monoclinic titanium tin oxide Ti3SnO8 (P2, monoclinic) / DFT (r2SCAN) (remark: with a line 93% as strong at 188 cm⁻¹) / strongest Raman line between 120 and 400 cm⁻¹: 202 cm⁻¹
perovskite SmGaO3 / DFT (r2SCAN) (remark: with a line 99% as strong at 237 cm⁻¹) / strongest Raman line between 120 and 400 cm⁻¹: 275 cm⁻¹
LuBi3O6 (R-3) / DFT (r2SCAN) (remark: with a line 93% as strong at 317 cm⁻¹) / strongest Raman line between 120 and 400 cm⁻¹: 167 cm⁻¹
Sc2Si2O7 (P-1) / DFT (r2SCAN) (remark: with a line 87% as strong at 192 cm⁻¹) / strongest Raman line between 120 and 400 cm⁻¹: 390 cm⁻¹
trigonal Y2O2Se (P-3m1, trigonal) / r2SCAN+rVV10 (remark: with a line 70% as strong at 258 cm⁻¹) / strongest Raman line between 120 and 400 cm⁻¹: 141 cm⁻¹
triclinic lutetium zirconium oxide Lu2ZrO5 (P-1, triclinic), window: 120 400 / DFT (r2SCAN) (remark: with a line 73% as strong at 369 cm⁻¹) / strongest Raman line between 120 and 400 cm⁻¹: 351 cm⁻¹
monoclinic MgSbF5 (C2/c, monoclinic) / r2SCAN+rVV10 (remark: with a line 91% as strong at 265 cm⁻¹) / strongest Raman line between 120 and 400 cm⁻¹: 219 cm⁻¹
Ba3Ge2B6O16 (P-1) / DFT (r2SCAN) (remark: with a line 93% as strong at 191 cm⁻¹) / strongest Raman line between 120 and 400 cm⁻¹: 184 cm⁻¹